DFT results

DFT (r2SCAN) run on Al1 Gd1 O3 [Imma] finished: electron effective mass m* = 45.00 m₀
r²SCAN+rVV10 run on Bi1 Se3 Si1 [R-3] finished: electron effective mass m* = 0.21 m₀
r²SCAN+U run on Mo1 Np1 O6 Sr2 [P2_1/c] finished: electron effective mass m* = 12.00 m₀
DFT (r2SCAN) run on Ca2 N6 Np1 Y3 [C2/m] finished: electron effective mass m* = 0.51 m₀
DFT (r2SCAN) run on columbite-type MgV2O6 finished: electron effective mass m* = 5.70 m₀
DFT (r2SCAN) run on Ca1 O19 Ti8 Zn2 [P1] finished: electron effective mass m* = 14.00 m₀
r²SCAN+rVV10 run on Cl1 Fr3 H2 [P-3m1] finished: electron effective mass m* = 0.45 m₀
r²SCAN+rVV10 run on C8H12ClN3O3S [P2_1] finished: electron effective mass m* = 4.50 m₀
DFT (r2SCAN) run on Nb3 Sb2 Te5 [I-43m] finished: electron effective mass m* = 0.60 m₀
DFT (r2SCAN) run on H6 K1 Rb2 Sc1 [Fm-3m] finished: electron effective mass m* = 0.87 m₀
DFT (r2SCAN) run on B1 Cu1 F4 [P2_1/c] finished: electron effective mass m* = 1.20 m₀
r²SCAN+rVV10 run on C12H17NO4 [C2/c] finished: electron effective mass m* = 9.30 m₀
r²SCAN+rVV10 run on Ho1 K3 Se6 Y2 [C2/m] finished: electron effective mass m* = 0.53 m₀
DFT (r2SCAN) run on N6 Na3 Pa1 U2 [C2/m] finished: electron effective mass m* = 6.40 m₀
DFT (r2SCAN) run on K2 O3 Pt1 [P6_3/mcm] finished: electron effective mass m* = 2.70 m₀
r²SCAN+rVV10 run on C5H3N3O2 [P2_1/c] finished: electron effective mass m* = 2.10 m₀
r²SCAN+U run on As1 Bi1 Mn2 O6 [Pnma] finished: electron effective mass m* = 0.97 m₀
DFT (r2SCAN) run on Hf3Sn2S8 [C2/m] finished: electron effective mass m* = 0.58 m₀
DFT (r2SCAN) run on C4 Co1 Cs1 O4 [I-4] finished: electron effective mass m* = 2.30 m₀
DFT (r2SCAN) run on F6 Li1 Sc1 Tl2 [Fm-3m] finished: electron effective mass m* = 0.46 m₀
r²SCAN+U run on Li2MoO3 [C2/m] finished: electron effective mass m* = 1.60 m₀
r²SCAN+rVV10 run on SbNS [P21/c] finished: electron effective mass m* = 0.70 m₀
r²SCAN+U+rVV10 run on MnF4 [Pnma] finished: electron effective mass m* = 1.80 m₀
DFT (r2SCAN) run on C1 Ca1 N2 [R-3m] finished: electron effective mass m* = 0.61 m₀
r²SCAN+rVV10 run on Be1 In2 Se4 [I-4] finished: electron effective mass m* = 0.20 m₀
r²SCAN+rVV10 run on C8H9N3O3 [P2_1] finished: electron effective mass m* = 11.00 m₀
r²SCAN+U run on Ba2 Cr1 Nb1 O6 [P6_3/mmc] finished: electron effective mass m* = 1.50 m₀
r²SCAN+rVV10 run on La1 Rb1 Se2 [R-3m] finished: electron effective mass m* = 0.65 m₀
DFT (r2SCAN) run on TaSbO4 [Pnna] finished: electron effective mass m* = 1.50 m₀
DFT (r2SCAN) run on Ba1 O3 Sn2 [Pnna] finished: electron effective mass m* = 0.69 m₀
DFT (r2SCAN) run on Al1 O6 Ta1 Ti1 [P-31c] finished: electron effective mass m* = 1.30 m₀
r²SCAN+rVV10 run on TaNSe [R-3m] finished: electron effective mass m* = 1.40 m₀